First-principles data

Calculations on the complex formed by a B-site vacancy and a N-on-B antisite defect in hexagonal boron nitride (at the measured lattice, charge +1, spin 1, about C2v symmetry, nucleus: B with 3 N at 1.43 to 1.47 Å, 2.51 Å from the atom with the most spin, mean of 2 alike) with PBEsol on HSE06 geometries yield a ¹¹B isotropic HFCC of -1.16 MHz, a ¹¹B anisotropic hyperfine constant b (A∥ = a + 2b) of -0.58 MHz, a nuclear quadrupole coupling constant of ¹¹B of 3.22 MHz and a Voronoi atomic spin population ρ of 0.024 electrons.